{"compound": "SnI3", "space_group": "R-3", "method": "optPBE-vdW", "calculated smallest direct gap [eV]": 1.465}